| Formula | System | Theory | Remark | Potential energy relative to the slab at rest and the projectile at infinity [eV] |
|---|---|---|---|---|
| clean Si(100) surface with the p(2×2) buckled-dimer reconstruction | one impact of a neutral 50 eV Ar atom, incident at 55° from the normal, on a line that passes 0.80 Å from Si at the top and 1.31 Å from Si 1.4 Å below the top, slab at 0 K, at the moment of the greatest force on the projectile | r²SCAN+rVV10 on r²SCAN geometries | not checked against measurements; one trajectory, not a mean | 12.89 |
| Pt(111) without adsorbates | one impact of a neutral 14.3 eV Xe atom, incident at 45° from the normal, on a line that passes 1.61 Å from Pt at the top and 0.84 Å from Pt at the top, slab at 0 K, at the moment of the greatest force on the projectile | r2SCAN | not checked against measurements; one trajectory, not a mean | 3.88 |